Within PET-MAD-S 1.6 (machine-learned potential), TiRh7 [Fm-3m] (+3% biaxial strain in the (001) plane, other dimensions held) is found to have a lowest optical-branch frequency at the BZ center (negative for an imaginary mode) of 84.38 cm⁻¹. Within r2SCAN+SOC, Cu₂LaGeSi [I4mm, no. 107] is found to have an average volume per atom of 17.5 Å³/atom. Within PET-MAD-S 1.6 (machine-learned potential), Al₄As₃Sb [Amm2, no. 38] is found to have a Debye temperature from elastic constants of 347.2 K. GaB2N2P [P3m1] was studied in r2SCAN+rVV10, where its average volume per atom equals 10.7 Å³/atom. Within r²SCAN, AgAuRb₂Se₂ [C2/m, no. 12] is found to have an average volume per atom of 36.1 Å³/atom. CdPbSSe [P6₃mc, no. 186] was studied in r²SCAN, where its formation enthalpy equals -0.60 eV/atom. Within HSE, AlIr₂Mo [P4/mmm, no. 123] (remark: without LO-TO splitting) is found to have a top zone-centre optical mode of 385 cm⁻¹. Within GGA-PBEsol, BSi₂As [I4̄2d, no. 122] (-0.75% isotropic strain within the (001) plane) is found to have an average volume per atom of 16.0 Å³/atom.